{"compound": "Co", "space_group": "P6₃/mmc, #194", "system": "cleavage through a sheet of interstitial B in the (0001) plane, boron sheet concentration 4.78/nm², equivalent to 1 in every 4 primitive planar cells, neutral supercell, split at an interlayer distance of 1.98 Å", "method": "DFT-PBEsol", "energy per unit area to pull the two half-crystals rigidly apart by 2.2 Å [J/m²]": 5.022, "rigid separation energy in the large-separation limit [J/m²]": 5.366}
{"compound": "In 6-mer on Si(111) with a complete CH₃ termination of one CH₃ on every top Si atom", "system": "most stable 3D or vertical isomer", "method": "r2SCAN+rVV10", "minimum In-In interatomic distance in the cluster [Å]": 2.87, "minimum distance to surface H atoms [Å]": 3.25, "Bader charge transfer from the cluster to the support (positive when the cluster loses electrons) [e]": 0.09, "net Hirshfeld spin moment of the cluster [Bohr magnetons]": 2.0, "metal–support adhesion energy of the whole cluster, with the free cluster held in its adsorbed shape (positive if bound) [eV]": 0.56}